Calculated properties

cubic CrCoRuGe [F-43m] by r²SCAN => magnetization 0.70 T, spin polarization P at the Fermi energy 89 %
NaPu4Cl10 [I4/m] by r2SCAN+U => magnetization 0.66 T, spin polarization P at the Fermi energy 100 %